Simulation summary

Task: estimate the GGA-PBEsol result for the point defect Ga_Zn (site 2 of 4) in monoclinic HgZn2SSe2 (Pm) (on 1 of 8 sublattice sites).
Answer: substitution energy 0.93 eV

Q: What does TM give for tetragonal MgYSc (P4/nmm)?
A: The density of states within about 0.2 eV of the Fermi level is 1.298 states/eV per atom.

Task: estimate the GGA-PBEsol result for trigonal Na2TeF6 (P312) (remark: doubtful).
Answer: volume 15.4 Å³/atom

Q: What does BEEF-vdW give for the point defect Zn_Hg in tetragonal AgCuHgSiSe4 (I-4) (on 1 of 4 sublattice sites) (remark: doubtful: it includes the strain energy of another functional's geometry)?
A: The substitution energy is -0.89 eV.

Q: What does r²SCAN give for the (110) surface of MgYNiCu (F-43m) (11.4 Å film)?
A: The theoretical band gap is 0.00 eV.

Task: estimate the GGA-PBEsol result for Cd2SnO4 (C2/m).
Answer: hole mass (harmonic mean over directions) 1.347 m_e, shear modulus (Hill average) 31.84 GPa, Young's modulus (Hill average) 84.51 GPa, Poisson's ratio (Hill average) 0.327 and longitudinal speed of sound in a polycrystal 4.141 km/s

Q: What does r²SCAN give for the point defect Ga_Zr^{0} in tetragonal Zr4ZnGa (I422) (24-atom simulation cell, with respect to the elemental phases)?
A: The formation energy is 0.46 eV.

Q: What does HSE give for AuCu5Zn2 (Pbam)?
A: The density of states within about 0.4 eV of the Fermi level is 0.221 states/eV per atom.

Task: estimate the HSE result for Sc2NiCu6 (C2/m).
Answer: density of states within about 0.2 eV of the Fermi level 0.306 states/eV per atom

Task: estimate the PET-OMAD-S (machine-learned potential) result for the point defect Pb_Mg in rhombohedral BaCa2Mg2Sn2 (R-3m) (on 1 of 8 sublattice sites).
Answer: substitution energy 0.02 eV

Task: estimate the GGA-PBEsol result for La5NS4 (R-3m).
Answer: lowest optical phonon at the zone centre (negative if imaginary) 62.68 cm⁻¹

Q: What does BEEF-vdW give for the point defect V_Se^{0} (next to 1 In and 3 Ti) in tetragonal CuTi4InSe8 (I-4m2) (28-atom simulation cell, with respect to the elemental phases) (remark: doubtful: it includes the strain energy of another functional's geometry)?
A: The formation energy is 1.55 eV.

Q: What does r2SCAN+D3(BJ) give for the point defect Pd_Ta (site 1 of 2) in 4Hb-tantalum disulphide (on 1 of 12 sublattice sites)?
A: The substitution energy is 3.21 eV.

Task: estimate the optB88-vdW result for hexagonal VW2CN2(11-20) (P-6m2) (8.5 Å thick film).
Answer: work function 4.52 eV

Task: estimate the GGA-PBEsol result for the (10-11) surface of RaAs2O6 (P-31m) (13.9 Å film).
Answer: surface energy 0.52 J/m2

Q: What does HSE give for the point defect V_S^{0} (site 2 of 3) in monoclinic Li5AlS4 (P21/m) (40-atom simulation cell, with respect to the elemental phases) (remark: doubtful: it includes the strain energy of another functional's geometry)?
A: The formation energy is 4.02 eV.

Task: estimate the r2SCAN+rVV10 result for the point defect Ni_W^{0} in orthorhombic WMoRuNi (Pmmm) (32-atom simulation cell, with respect to the elemental phases).
Answer: formation energy 0.51 eV

Task: estimate the vdW-DF2 result for tetragonal Co2PtNiAl2(110) (P4mm) (5.9 Å thick film).
Answer: magnetic moment 0.31 μB/atom

Q: What does r²SCAN give for a neutral Ga-on-Pt antisite (next to 2 Ga, 8 Pt and 2 Ti) in TiPt6Ga (P4/mmm) (32-atom cell, from the pure elements) (remark: doubtful)?
A: The formation energy is -0.39 eV.

Task: estimate the GGA-PBEsol result for tetragonal Sc2Ti2Sn2O(100) (I4/mmm) (4.1 Å thick film).
Answer: theoretical band gap 0.00 eV

Task: estimate the r2SCAN+rVV10 result for Cd substituting for Sn in Cu4ZnSn (F-43m) (1 in 4).
Answer: density of states within about 0.4 eV of the Fermi level 0.337 states/eV per atom

Task: estimate the LDA result for the point defect V_Si^{0} in tetragonal BaMg4Ge2Si (P4/mmm) (32-atom simulation cell, with respect to the elemental phases) (remark: doubtful: it includes the strain energy of another functional's geometry).
Answer: formation energy 1.83 eV

Task: estimate the GGA-PBEsol result for Pd2SeS3 (P21).
Answer: lowest optical phonon at the zone centre (negative if imaginary) 27.64 cm⁻¹

Q: What does HSE give for the point defect Cd_Ga in tetragonal MgGa2SnAs4 (I-42m) (on 1 of 10 sublattice sites) (remark: doubtful: it includes the strain energy of another functional's geometry)?
A: The substitution energy is 1.37 eV.

Q: What does HSE give for the point defect W_i^{0} in orthorhombic YWN3 (Cmcm) (30-atom simulation cell)?
A: The theoretical gap between filled and empty levels is 1.002 eV.

Q: What does HSE give for the (10-10) surface of C14 Laves phase ScTc2 (P63/mmc) (13.5 Å film)?
A: The work function is 3.64 eV.

Task: estimate the HSE result for Mn substituting for Al in Nb2AlC MAX phase (P63/mmc) (1 in 8).
Answer: density of states within about 0.4 eV of the Fermi level 0.310 states/eV per atom, spin polarisation near the Fermi level 2.49 %, net spin moment of the cell 4.228 μB and largest spin moment on one atom 4.447 μB

Q: What does rev-vdW-DF2 give for an atomically thin sheet of trigonal TeP2O6F2 (P-3) (2-layer-thick film)?
A: The ionization potential is 7.74 eV.

Task: estimate the PET-OMat-S (machine-learned potential) result for monoclinic ordered RhAs0.5Sb0.5(001) (P21/c) (5.8 Å thick film).
Answer: surface energy 1.30 J/m2

Task: estimate the HSE result for LuVO3 perovskite(100) (5.5 Å thick film).
Answer: surface energy 1.48 J/m2

Task: estimate the r2SCAN+SOC result for monoclinic Rb2ZnAsH (P21/m).
Answer: formation energy -0.46 eV/atom

Q: What does r2SCAN+SOC give for tetragonal MgZr (P4/nmm)?
A: The theoretical band gap is 0.00 eV.